First-principles data

Bi3Se4 (R-3m), Se 3d core level, reference: 2H-NbSe2, in space group 194 / r²SCAN / BE relative to EF 54.15 eV / shift in binding energy 1.05 eV / core-level shift in the initial-state approximation 1.25 eV / final-state contribution to the CLS -0.20 eV
Al4Zr2C5 (R-3m), inner-shell 3d5/2 electrons of Zr atoms / HSE06 / BE relative to EF 178.28 eV